Q: What does DFT (r2SCAN) give for Rb2MoO2S2 in C2/c?
A: The lowest optical phonon at the zone centre (negative if imaginary) is 32.68 cm⁻¹.

Q: What does DFT (PBEsol) give for ZrWVN2 in Cc?
A: The computed band gap is 0.00 eV.

Task: estimate the DFT (PBEsol) result for Ca3SeC3 in Cmmm (uniaxial [010] strain of +1.5%).
Answer: computed smallest direct gap 0.414 eV

Task: estimate the PET-OMAD-S (machine-learned potential) result for CaMgZnWO6 in R3.
Answer: shear modulus (Hill average) 51.29 GPa, Young's modulus (Hill average) 136.8 GPa, elastic constant C11 236.7 GPa, elastic constant C12 110.9 GPa, elastic constant C13 85.92 GPa and elastic constant C33 203.6 GPa

Task: estimate the DFT (r2SCAN) result for TiCo3Al2 in P4/mmm (remark: doubtful).
Answer: lowest optical phonon at the zone centre (negative if imaginary) 152.0 cm⁻¹

Q: What does hybrid DFT (HSE06) give for Nb5Zn in P-62m?
A: The volume is 17.7 Å³/atom.

Q: What does DFT (PBEsol) give for Li2TlBiI4Br2 in P1?
A: The static permittivity is 13.8.

Task: estimate the rVV10 result for Sr2KTl3O4 in Cm.
Answer: mean electron mass 0.60 m_e

Q: What does DFT (PBEsol) give for Ti3WZn2 in P4/mmm (constrained to the Ti3WAl2 lattice)?
A: The resistivity from phonons at 300 K (in the basal plane) is 30.49 μΩ cm, the resistivity from phonons at 300 K (along c) is 88.02 μΩ cm, the electron-phonon coupling constant λ is 0.395 and the electrons' mean free path at 300 K is 3.744 nm.

Q: What does DFT (PBEsol) give for NbZn2Al3 in P4/mmm?
A: The bulk modulus is 102 GPa.

Task: estimate the hybrid DFT (HSE06) result for GaAl2Sb3 in C222.
Answer: computed band gap 1.29 eV

Q: What does MACE-MPA-0 (machine-learned potential) give for HfZrTi2As2 in I4mm (5 GPa)?
A: The lowest optical phonon at the zone centre (negative if imaginary) is 105.7 cm⁻¹.

Q: What does DFT (PBEsol) give for ZnInAlSe2S2 in C2?
A: The highest zone-centre vibration of the computed cell is 432.6 cm⁻¹ and the energy of mixing from ZnInAlS4 and ZnInAlSe4 in the I-4 structure is 3.503 meV/atom.

Q: What does DFT (PBEsol) give for Zr3Ti6CN2 in C2/m (remark: without LO-TO splitting)?
A: The top optical phonon is 676 cm-1.

Task: estimate the DFT (PBEsol) result for NaCuHgSnS4 in I-4.
Answer: lowest optical phonon at the zone centre (negative if imaginary) 41.62 cm⁻¹

Q: What does PET-MAD-S 1.6 (machine-learned potential) give for YZrCu2Ge2 in P-6m2?
A: The bulk modulus is 114 GPa.

Q: What does vdW-DF3-opt2 give for NaHf2N3 in P-3m1 ((0001) biaxial strain, ε = -0.5%)?
A: The lowest optical phonon at the zone centre (negative if imaginary) is 70.01 cm⁻¹.

Task: estimate the SCAN result for Hf2PtSe6 in P-3m1 (constrained to the Hf2PtS6 lattice).
Answer: density of states within about 0.2 eV of the Fermi level 0.089 states/eV per atom

Task: estimate the DFT (PBEsol) result for Hg2Zn3S4Se in R3m.
Answer: hole mass (harmonic mean over directions) 0.179 m_e, shear modulus (Hill average) 23.49 GPa, Young's modulus (Hill average) 63.01 GPa, elastic constant C11 94.40 GPa and elastic constant C12 50.41 GPa

Task: estimate the DFT (r2SCAN) result for TaCo2Ni in P4/mmm (constrained to the TaRh2Ni lattice).
Answer: lowest optical phonon at the zone centre (negative if imaginary) 117.8 cm⁻¹

Q: What does PET-OMat-S (machine-learned potential) give for W2IrCo in P4/mmm?
A: The elastic constant C44 is 183.6 GPa, the Poisson's ratio (Hill average) is 0.298, the longitudinal speed of sound in a polycrystal is 5.163 km/s, the transverse speed of sound in a polycrystal is 2.769 km/s and the elastic Debye temperature is 380.2 K.

Task: estimate the MACE-MPA-0 (machine-learned potential) result for Hf2CP in P63/mmc.
Answer: lowest optical phonon at the zone centre (negative if imaginary) 67.07 cm⁻¹

Q: What does DFT (r2SCAN) give for hcp metallic lead in P63/mmc?
A: The density of states within about 0.2 eV of the Fermi level is 0.529 states/eV per atom and the mean Fermi velocity is 12.09 10⁵ m/s.

Q: What does DFT (r2SCAN) give for LuAl2Si2 in P-3m1 ((0001) biaxial strain, ε = +1.6%)?
A: The volume is 19.6 Å³/atom.